DFT results

* FeSeO₄ (ferrous selenate) [No. 63]: HSE06 calculated band gap 2.79 eV
* Fe₃Ni₁₃ [No. 123]: r²SCAN calculated band gap 0.00 eV
* CsPt₂S₃ [No. 166]: HSE06 calculated band gap 2.18 eV
* Li2CaSiS4 [I-42m]: HSE06 calculated band gap 3.71 eV
* LiSbSe₂ [No. 141]: HSE06 calculated band gap 0.00 eV
* Al4C2SeS [I-4]: HSE06 calculated band gap 2.28 eV
* NbVO4 [Pbcn]: HSE06 calculated band gap 1.88 eV
* MnNi₅ [No. 65]: r²SCAN calculated band gap 0.00 eV
* AgF₆Li₂ [No. 136]: r²SCAN calculated band gap 0.68 eV
* RbIrF₆ (rubidium hexafluoroiridate(V)) [No. 166]: r²SCAN calculated band gap 0.50 eV
* LiNO₃ (lithium nitrate) [No. 167]: HSE06 calculated band gap 5.20 eV
* LiP (lithium monophosphide) [No. 14]: HSE06 calculated band gap 1.49 eV